Relaxed structures from a DFT study of Cd on Ga's site at the Ga core of the 30° Shockley partial in GaAs (F-43m)

They can include metastable forms and reference structures, such as a clean host or a free molecule. Learned potentials proposed many of the starting structures, and made any amorphous part.

The defect in the dipole's cell (As288CdGa287, charge +1), relaxed in r2SCAN:
576
Lattice="21.4436 -19.6645 0.9696 20.3312 19.6645 -0.8532 0 0 16.0337" pbc="T T T"
As 12.493 9.4 -0.355
Ga 28.719 10.226 -0.29
As 17.195 6.131 -0.181
Ga 26.451 6.944 -0.192
As 19.486 9.395 -0.166
As 26.422 9.393 -0.207
Ga 14.828 10.208 -0.234
Ga 21.802 10.208 -0.158
As 14.855 12.668 -0.212
Ga 24.112 13.478 -0.155
As 21.908 2.851 -0.06
Ga 17.261 3.68 -0.113
Ga 24.209 3.67 -0.079
As 24.149 6.122 -0.144
Ga 19.514 6.941 -0.147
As 21.803 12.662 -0.13
Ga 17.185 13.485 -0.142
As 17.25 15.941 -0.065
As 24.135 15.932 -0.085
Ga 19.581 16.778 -0.034
As 12.97 -0.456 0.143
Ga 15.215 0.413 0.057
Ga 22.025 0.4 0.058
Ga 12.987 -2.916 0.286
Ga 26.836 -2.876 0.262
As 29.284 -6.954 0.413
As 31.627 -3.61 0.423
Ga 10.727 -6.302 0.466
Ga 31.613 -6.091 0.51
As 10.756 -3.894 0.473
As 8.39 -7.005 0.591
Ga 6.098 -2.899 0.713
Ga 33.987 -2.811 0.837
As 6.139 -0.426 0.851
Ga 3.902 0.443 0.953
As 41.223 -0.423 1.08
Ga 38.936 0.416 1.132
As 34.139 -0.355 1.201
As 4.221 2.884 1.195
Ga 6.582 3.684 1.263
As 6.636 6.141 1.369
Ga 34.485 3.752 1.482
As 34.525 6.193 1.523
Ga 8.981 6.923 1.56
Ga 11.326 10.243 1.623
As 11.427 2.808 1.683
As 32.18 3.013 1.674
As 13.689 6.127 1.725
Ga 29.887 7.036 1.697
As 29.882 9.465 1.705
As 9.581 -0.621 1.76
Ga 13.743 3.672 1.801
As 27.613 6.144 1.806
Ga 16.017 6.941 1.807
As 16.001 9.396 1.782
As 22.958 9.39 1.843
Ga 18.325 10.211 1.835
Ga 25.266 10.205 1.807
As 25.259 12.655 1.832
As 18.433 2.856 1.918
As 25.373 2.857 1.932
Ga 20.743 3.671 1.932
Ga 27.667 3.688 1.872
As 20.678 6.123 1.867
Ga 22.989 6.937 1.86
As 18.34 12.667 1.864
Ga 20.659 13.486 1.885
Ga 23.026 16.775 1.948
As 30.02 -0.413 2.009
As 20.71 15.942 1.962
As 16.28 -0.414 2.119
As 23.185 -0.425 2.081
Ga 11.765 0.395 2.076
Ga 18.579 0.409 2.079
Ga 25.469 0.404 2.067
As 18.731 -16.786 2.187
Ga 21.044 -15.955 2.161
As 21.107 -13.501 2.243
As 21.034 -3.689 2.199
Ga 16.409 -2.865 2.22
Ga 23.343 -2.876 2.207
Ga 16.497 -12.663 2.3
Ga 23.427 -12.685 2.257
As 16.5 -10.215 2.329
As 23.447 -10.23 2.289
Ga 18.809 -9.404 2.287
Ga 25.771 -9.42 2.335
As 18.784 -6.953 2.274
As 25.76 -6.963 2.313
Ga 21.095 -6.141 2.262
As 14.116 -3.699 2.307
As 28.04 -3.689 2.303
Ga 30.356 -2.832 2.345
Ga 14.155 -6.151 2.35
Ga 28.085 -6.146 2.388
Ga 9.554 -3.009 2.404
Ga 32.154 0.665 2.351
As 30.447 -10.266 2.49
Ga 11.872 -9.427 2.466
As 11.859 -6.987 2.494
As 32.79 -6.944 2.544
Ga 7.23 -6.199 2.61
Ga 35.131 -6.155 2.744
As 7.248 -3.755 2.663
Ga 7.492 0.414 2.74
As 35.187 -3.693 2.816
Ga 37.544 -2.89 2.914
As 2.838 -0.425 2.962
Ga 0.559 0.423 3.013
As 37.783 -0.434 3.11
Ga 35.502 0.378 3.17
As 7.796 2.826 3.256
As 35.618 2.862 3.432
Ga 33.377 6.998 3.548
Ga 10.17 3.583 3.609
As 10.163 6.068 3.597
Ga 31.079 3.858 3.694
As 31.047 6.271 3.683
Ga 12.492 6.925 3.703
As 12.494 9.399 3.653
Ga 28.726 10.243 3.727
As 14.926 2.853 3.849
As 17.189 6.123 3.828
Ga 26.455 6.954 3.813
As 19.488 9.394 3.843
As 26.427 9.405 3.803
Ga 14.826 10.212 3.771
As 14.848 12.676 3.789
As 21.915 2.854 3.95
As 28.84 2.867 3.861
Ga 17.252 3.67 3.901
Ga 24.214 3.675 3.928
As 24.153 6.128 3.866
Ga 19.509 6.939 3.862
Ga 21.804 10.211 3.85
As 21.814 12.667 3.879
Ga 17.18 13.484 3.869
Ga 24.127 13.489 3.853
As 17.237 15.941 3.948
As 24.179 15.947 3.922
Ga 28.912 0.39 4.034
Ga 19.566 16.774 3.977
As 19.76 -0.418 4.082
As 26.629 -0.423 4.09
Ga 15.057 0.41 4.091
Ga 22.05 0.404 4.076
As 22.188 -16.781 4.157
Ga 17.582 -15.956 4.208
Ga 24.516 -15.951 4.175
As 17.575 -3.689 4.221
As 24.526 -3.694 4.233
Ga 19.876 -2.869 4.195
As 12.732 -0.434 4.199
As 17.64 -13.499 4.285
As 24.585 -13.497 4.264
Ga 19.952 -12.679 4.255
Ga 26.917 -12.687 4.331
As 19.964 -10.224 4.288
Ga 15.348 -9.406 4.345
Ga 22.281 -9.41 4.289
As 15.325 -6.959 4.338
As 22.263 -6.956 4.274
Ga 17.629 -6.139 4.28
Ga 24.583 -6.148 4.302
Ga 12.939 -2.882 4.299
Ga 26.841 -2.869 4.271
As 13.048 -10.234 4.432
As 26.949 -10.226 4.353
As 29.295 -6.939 4.416
As 31.656 -3.588 4.412
Ga 29.283 -9.414 4.465
Ga 10.667 -6.134 4.485
Ga 31.625 -6.076 4.508
As 10.634 -3.656 4.497
As 8.378 -6.979 4.606
Ga 6.167 -2.901 4.716
Ga 34.041 -2.855 4.825
As 6.416 -0.438 4.811
Ga 4.091 0.417 4.928
Ga 32.26 0.657 4.851
As 41.166 -0.425 5.102
As 34.39 -0.432 5.204
Ga 38.888 0.421 5.153
As 4.249 2.874 5.194
Ga 6.597 3.676 5.256
As 6.646 6.137 5.364
Ga 34.518 3.769 5.455
As 34.538 6.205 5.529
As 32.238 2.982 5.636
Ga 8.986 6.925 5.56
Ga 11.327 10.247 5.628
As 11.385 2.784 5.715
As 13.676 6.111 5.738
Ga 29.896 7.016 5.708
As 29.886 9.451 5.715
Ga 13.722 3.648 5.819
Ga 27.668 3.69 5.843
As 27.615 6.144 5.811
Ga 16.008 6.932 5.815
As 15.997 9.39 5.786
Ga 18.322 10.207 5.843
Ga 25.263 10.202 5.817
As 25.253 12.65 5.848
As 18.436 2.857 5.924
As 25.378 2.857 5.94
Ga 20.744 3.674 5.938
As 20.677 6.125 5.875
Ga 22.987 6.939 5.867
As 22.955 9.39 5.853
As 18.34 12.664 5.87
Ga 20.66 13.486 5.889
Ga 23.032 16.782 5.943
As 30.266 -0.346 6
As 20.715 15.943 5.961
As 16.298 -0.421 6.067
As 23.208 -0.42 6.102
Ga 18.586 0.409 6.055
Ga 25.502 0.406 6.083
As 18.725 -16.783 6.194
Ga 21.041 -15.95 6.17
As 21.042 -3.684 6.214
Ga 16.408 -2.871 6.213
Ga 23.353 -2.871 6.219
As 21.105 -13.496 6.251
Ga 16.51 -12.656 6.304
Ga 23.425 -12.674 6.266
As 16.505 -10.21 6.341
As 23.451 -10.219 6.296
Ga 18.814 -9.399 6.298
Ga 25.777 -9.408 6.345
As 18.788 -6.948 6.288
As 25.775 -6.948 6.32
Ga 14.159 -6.158 6.343
Ga 21.1 -6.137 6.273
As 14.116 -3.707 6.284
As 28.075 -3.663 6.302
Ga 30.397 -2.789 6.33
Ga 11.625 0.385 6.272
Ga 11.873 -9.436 6.434
As 11.862 -6.997 6.433
Ga 28.104 -6.128 6.392
As 30.45 -10.263 6.494
As 32.79 -6.94 6.549
Ga 7.221 -6.205 6.635
Ga 9.52 -3.005 6.623
As 7.221 -3.768 6.713
Ga 35.134 -6.167 6.759
As 35.19 -3.706 6.836
Ga 37.542 -2.888 6.933
As 2.872 -0.416 6.903
Ga 7.349 0.435 6.942
Ga 0.584 0.424 6.972
As 37.762 -0.427 7.157
Ga 35.499 0.455 7.202
As 9.515 -0.613 7.253
As 7.758 2.853 7.284
As 35.625 2.906 7.437
Ga 33.378 7.012 7.55
Ga 10.147 3.601 7.631
As 10.154 6.079 7.607
Ga 31.079 3.765 7.652
As 31.073 6.206 7.679
Ga 12.487 6.929 7.711
As 12.492 9.402 7.66
Ga 28.717 10.229 7.731
As 17.193 6.133 7.837
Ga 26.45 6.942 7.819
As 26.422 9.392 7.811
Ga 14.829 10.204 7.779
As 14.856 12.664 7.797
As 14.946 2.852 7.856
As 28.823 2.893 7.865
Ga 17.258 3.683 7.905
Ga 24.212 3.674 7.932
As 24.147 6.125 7.873
Ga 19.512 6.943 7.87
As 19.485 9.396 7.853
Ga 21.8 10.209 7.86
As 21.801 12.663 7.89
Ga 17.186 13.484 7.876
Ga 24.111 13.48 7.864
As 24.134 15.933 7.935
Ga 29.027 0.452 7.975
As 21.91 2.852 7.956
As 17.252 15.942 7.956
Ga 19.584 16.777 7.985
As 19.725 -0.415 8.092
As 26.731 -0.412 8.081
Ga 15.211 0.414 8.075
Ga 22.026 0.401 8.079
As 22.194 -16.781 8.157
Ga 24.524 -15.954 8.174
Ga 17.604 -15.945 8.221
As 17.56 -3.683 8.23
As 24.55 -3.681 8.24
Ga 19.865 -2.865 8.201
As 12.967 -0.456 8.16
As 17.646 -13.491 8.295
As 24.588 -13.499 8.263
Ga 19.958 -12.674 8.265
Ga 26.922 -12.697 8.333
As 19.972 -10.219 8.296
Ga 22.289 -9.404 8.298
As 15.311 -6.953 8.348
As 22.275 -6.949 8.282
Ga 17.619 -6.135 8.289
Ga 24.596 -6.138 8.309
Ga 12.985 -2.916 8.303
Ga 26.873 -2.864 8.274
As 13.028 -10.208 8.439
As 26.95 -10.232 8.359
Ga 15.339 -9.403 8.353
As 29.292 -6.943 8.426
As 31.636 -3.603 8.42
Ga 29.283 -9.419 8.472
Ga 10.726 -6.302 8.483
Ga 31.622 -6.093 8.519
As 10.755 -3.894 8.49
As 8.388 -7.003 8.611
Ga 6.096 -2.897 8.733
Ga 34 -2.891 8.829
As 6.138 -0.424 8.871
Ga 3.901 0.444 8.974
As 41.234 -0.424 9.099
Ga 38.954 0.422 9.15
As 34.291 -0.425 9.162
As 4.219 2.885 9.213
Ga 6.581 3.685 9.28
As 6.635 6.141 9.385
Ga 34.548 3.779 9.479
As 34.535 6.212 9.535
Ga 32.226 0.668 9.64
Ga 8.98 6.922 9.576
Ga 11.324 10.242 9.639
As 11.426 2.808 9.7
As 32.226 3.051 9.694
As 13.687 6.128 9.741
Ga 29.903 7.008 9.693
As 29.889 9.443 9.711
As 9.58 -0.621 9.779
Ga 13.742 3.673 9.818
As 27.618 6.143 9.817
Ga 16.015 6.943 9.825
As 15.998 9.399 9.8
Ga 25.265 10.205 9.823
As 25.259 12.655 9.849
As 18.431 2.857 9.933
As 25.376 2.855 9.941
Ga 20.741 3.673 9.946
Ga 27.663 3.691 9.876
As 20.676 6.125 9.883
Ga 22.987 6.939 9.876
As 22.957 9.391 9.86
Ga 18.322 10.212 9.854
As 18.336 12.669 9.884
Ga 20.656 13.487 9.904
As 20.707 15.943 9.983
Ga 23.024 16.775 9.968
As 16.276 -0.415 10.134
As 23.222 -0.42 10.081
As 30.139 -0.406 10.093
Ga 11.763 0.396 10.093
Ga 18.573 0.409 10.093
Ga 25.52 0.404 10.056
As 18.737 -16.78 10.206
Ga 21.051 -15.951 10.179
As 21.044 -3.684 10.212
Ga 16.407 -2.866 10.235
Ga 23.355 -2.871 10.219
As 21.111 -13.496 10.259
Ga 16.513 -12.655 10.315
Ga 23.431 -12.68 10.273
As 16.504 -10.209 10.344
As 23.453 -10.223 10.305
Ga 18.815 -9.399 10.303
As 25.773 -6.953 10.33
As 18.789 -6.948 10.289
Ga 21.101 -6.136 10.276
As 14.115 -3.702 10.322
As 28.073 -3.672 10.322
Ga 25.778 -9.413 10.352
Ga 14.154 -6.154 10.365
Ga 28.102 -6.137 10.407
Ga 9.553 -3.009 10.421
Ga 30.416 -2.863 10.387
As 30.446 -10.266 10.505
Ga 11.874 -9.433 10.478
As 11.859 -6.993 10.508
As 32.786 -6.945 10.563
Ga 7.229 -6.197 10.629
As 7.247 -3.754 10.682
Ga 35.134 -6.178 10.759
As 35.189 -3.72 10.829
Ga 7.492 0.415 10.759
Ga 37.537 -2.888 10.93
As 2.834 -0.425 10.984
Ga 0.553 0.423 11.038
As 37.766 -0.423 11.111
Ga 35.507 0.458 11.199
As 7.795 2.827 11.273
As 35.618 2.913 11.468
Ga 10.169 3.584 11.626
As 10.162 6.068 11.614
Ga 33.383 6.995 11.57
Ga 31.042 3.824 11.741
As 31.056 6.245 11.684
Ga 12.491 6.925 11.72
As 12.492 9.4 11.671
Ga 28.731 10.232 11.734
As 17.188 6.124 11.846
Ga 26.456 6.953 11.827
As 26.428 9.402 11.817
Ga 14.824 10.214 11.792
As 14.842 12.678 11.816
As 14.926 2.853 11.866
As 28.809 2.878 11.889
Ga 17.252 3.671 11.917
Ga 24.213 3.675 11.939
As 24.154 6.127 11.878
Ga 19.509 6.939 11.879
As 19.487 9.394 11.86
Ga 21.803 10.211 11.868
As 21.813 12.667 11.896
Ga 17.173 13.489 11.887
Ga 24.127 13.488 11.87
As 24.179 15.947 11.94
As 21.914 2.854 11.96
As 17.226 15.948 11.969
Ga 19.557 16.776 11.996
As 19.764 -0.418 12.088
As 26.653 -0.427 12.088
Ga 15.056 0.41 12.107
Ga 22.056 0.403 12.071
Ga 28.93 0.429 12.092
As 22.186 -16.782 12.177
Ga 24.515 -15.952 12.193
Ga 17.598 -15.945 12.231
As 17.576 -3.688 12.235
As 24.531 -3.692 12.246
Ga 19.877 -2.868 12.207
As 12.732 -0.435 12.215
As 17.645 -13.489 12.306
As 24.583 -13.499 12.281
Ga 19.957 -12.675 12.272
Ga 26.915 -12.69 12.348
As 19.967 -10.22 12.304
Ga 22.284 -9.409 12.305
As 22.264 -6.954 12.289
Ga 17.63 -6.139 12.295
Ga 24.585 -6.148 12.317
Ga 12.939 -2.883 12.315
Ga 26.851 -2.879 12.29
As 13.047 -10.236 12.446
As 26.947 -10.23 12.371
Ga 15.349 -9.407 12.361
As 15.325 -6.96 12.353
As 29.29 -6.948 12.44
Ga 29.281 -9.421 12.482
Ga 10.668 -6.138 12.5
Ga 31.621 -6.09 12.537
As 10.635 -3.66 12.513
As 31.656 -3.605 12.466
As 8.38 -6.987 12.617
Ga 6.167 -2.901 12.734
Ga 34.055 -2.889 12.844
As 6.415 -0.438 12.829
Ga 4.09 0.417 12.947
As 34.43 -0.486 13.144
As 41.141 -0.423 13.121
Ga 38.852 0.418 13.182
As 4.248 2.873 13.212
Ga 6.597 3.675 13.274
As 6.645 6.135 13.382
Ga 34.519 3.818 13.512
As 34.552 6.243 13.559
Ga 8.985 6.923 13.578
Ga 11.325 10.242 13.649
Cd 32.226 0.605 13.714
As 11.386 2.784 13.732
As 32.221 3.139 13.708
Ga 29.901 7.007 13.723
As 29.887 9.443 13.723
Ga 13.723 3.648 13.836
As 13.676 6.111 13.755
As 27.613 6.147 13.827
Ga 16.008 6.933 13.833
As 15.995 9.392 13.806
Ga 25.265 10.2 13.832
As 18.437 2.856 13.938
Ga 27.648 3.698 13.893
As 20.679 6.123 13.89
Ga 22.989 6.936 13.883
As 22.957 9.388 13.868
Ga 18.321 10.208 13.859
As 25.254 12.649 13.863
As 18.338 12.666 13.885
Ga 20.659 13.487 13.906
As 25.364 2.854 13.953
Ga 20.746 3.672 13.953
As 20.713 15.944 13.977
Ga 23.03 16.782 13.959
As 29.996 -0.475 14.124
As 16.301 -0.421 14.081
As 23.192 -0.424 14.1
Ga 18.592 0.408 14.065
Ga 25.481 0.401 14.08
As 18.716 -16.786 14.22
Ga 21.034 -15.955 14.191
As 21.038 -3.685 14.227
Ga 16.409 -2.872 14.228
Ga 23.348 -2.874 14.231
As 21.098 -13.502 14.27
Ga 23.418 -12.683 14.284
Ga 16.522 -12.637 14.328
As 23.44 -10.231 14.314
Ga 18.819 -9.392 14.315
As 25.75 -6.975 14.339
As 18.788 -6.944 14.304
Ga 21.1 -6.136 14.288
As 14.117 -3.707 14.3
As 28.028 -3.72 14.332
Ga 11.627 0.384 14.289
As 16.51 -10.195 14.36
Ga 25.765 -9.428 14.363
As 11.862 -6.999 14.449
Ga 14.159 -6.158 14.359
Ga 28.073 -6.169 14.417
Ga 30.343 -2.88 14.39
As 30.447 -10.267 14.513
Ga 11.874 -9.438 14.452
As 32.785 -6.947 14.576
Ga 7.224 -6.21 14.647
Ga 9.522 -3.007 14.638
As 7.223 -3.771 14.727
Ga 35.125 -6.162 14.79
As 35.171 -3.703 14.884
As 2.865 -0.416 14.918
Ga 37.521 -2.884 14.956
Ga 0.574 0.422 14.988
Ga 7.352 0.435 14.958
As 37.711 -0.423 15.189
As 9.517 -0.614 15.269
Ga 35.419 0.429 15.253
As 7.759 2.853 15.301
As 35.6 2.893 15.472
Ga 10.148 3.601 15.648
As 10.154 6.079 15.625
Ga 33.366 7.018 15.585
Ga 31.05 3.816 15.729
As 31.048 6.247 15.725
Ga 12.488 6.928 15.729
As 14.949 2.851 15.873
As 28.804 2.883 15.887
Ga 28.866 0.428 16.049
As 19.724 -0.416 16.106
As 26.605 -0.427 16.114
As 22.192 -16.784 16.175
Ga 17.579 -15.955 16.244
Ga 24.522 -15.957 16.191
As 17.56 -3.682 16.247
Ga 19.864 -2.866 16.217
As 17.639 -13.498 16.316
As 24.585 -13.503 16.281
Ga 19.951 -12.681 16.285
As 19.965 -10.226 16.314
Ga 22.281 -9.413 16.317
As 22.261 -6.959 16.3
Ga 24.579 -6.151 16.328
Ga 17.619 -6.134 16.307
As 24.522 -3.697 16.258
Ga 26.92 -12.702 16.351
As 26.946 -10.239 16.377
Ga 15.338 -9.399 16.374
As 15.311 -6.95 16.367
As 13.026 -10.202 16.462
Ga 29.279 -9.426 16.492
